* HfZrO4 (space group Pc), La on Zr's site next to interstitial H, polar orthorhombic phase, Hf and Zr in alternate (001) planes, charge +1, spin 1/2, about C1 symmetry, nucleus: Zr with 7 O at 2.02 to 2.27 Å, 2.12 Å from the atom with the most spin: DD-PBE0 on HSE06 geometries (remark: a lower, rearranged state exists; the isotropic part lacks core polarization) ⁹¹Zr anisotropic hyperfine coupling constant b (A∥ = a + 2b) -0.81 MHz
* hydroxylated anatase TiO2(001), with 4.7 terminal OH per nm², O atom (in C6H18N3O3Ti; bonded to H and O; donating an H bond to O) of the adsorbed product of the step O-Ti(NMe2)3* + O3 → O-Ti(NMe2)2(NMeCH2-OOOH)* (earlier: Ti(NMe2)4 binds at O-H and loses NMe2 as HNMe2), coverage 0.78 per nm²: r2SCAN on r2SCAN+rVV10 geometries (remark: the real surface's full reconstruction is left out; the product may have lower forms) ground-state QTAIM charge of O -0.62 e
* gaseous V(NMe2)2, name: bis(dimethylamido)vanadium: CCSD(T)//ωB97X-D3(BJ) (remark: not checked against measurements) adiabatic ionization energy (AIE) 5.92 eV, E(neutral) − E(anion) with both at the neutral equilibrium geometry 0.12 eV
* AlN (aluminium nitride), Li-for-Al substitution complexed with an O-for-N substitution, charge +1, spin 1, about Cs symmetry, nucleus: Al with 4 N at 1.87 to 1.92 Å, 1.92 Å from the atom with the most spin, mean of 2 alike: DD-PBE0 on HSE06 geometries aluminum-27 nuclear quadrupole coupling eQV_zz/h 6.25 MHz, net spin within the atom's Voronoi cell 0.002 electrons
* monoclinic HfO2 (space group P21/c), Nb on Hf's site next to interstitial F, charge +1, spin 1/2, about C1 symmetry, nucleus: O with 1 F at 2.09 Å, 3 Hf at 2.18 to 2.23 Å and 1 O at 2.23 Å, with the most spin: r2SCAN on HSE06 geometries (remark: in a test radical the isotropic part was over 25% off the all-electron value) isotropic part of the ¹⁷O hyperfine tensor -105 MHz, anisotropic ¹⁷O hyperfine coupling constant b (A∥ = a + 2b) -110 MHz
* MoC (molybdenum monocarbide) (space group P-6m2, no. 187), decohesion between adjacent (10-10) planes, WC-type, cleaved between atomic layers 1.68 Å apart to give C- and Mo-terminated surfaces: r2SCAN+rVV10 on r2SCAN geometries (remark: not checked against measurements) Griffith work of fracture after relaxation in a 1×1 in-plane cell (both fracture surfaces together) 7.46 J m⁻², rigid W<sub>sep</sub> (both faces together, unrelaxed) 8.46 J m⁻², maximum traction under rigid separation (estimated at the r2SCAN peak-traction opening) 60.1 GPa
* cubic Y2O3 (space group Ia-3), Al on Y's site next to Hf on Y's site, charge 0, spin 1/2, on the Y site with 6 O at a mean 2.28 Å and the Y site with 6 O at a mean 2.28 Å, about C1 symmetry, nucleus: Y with 6 O at 2.24 to 2.38 Å, 3.79 Å from the atom with the most spin: r2SCAN on HSE06 geometries (remark: hardly checked against measurements for such a metal; the orbital term is left out, and may be large; the isotropic part lacks core polarization) isotropic hyperfine constant a of yttrium-89 -14.1 MHz, Y-89 axial HFCC b (A∥ = a<sub>iso</sub> + 2b) -2.40 MHz
* GeO<sub>2</sub> in non-crystalline form, reaction Ge-O + NH3 → Ge-NH2 + H-O of one molecule with one Ge-O bond, prior to gas exposure, at one typical 1.77 Å bond between the Ge to be attacked (bound to 4 O) and the leaving O (bound to 2 Ge, bond angle 113°): r2SCAN+rVV10 (remark: a learned potential made the glass) partial charge of the attacked germanium from Bader analysis 2.48 e, leaving O Bader charge -1.23 e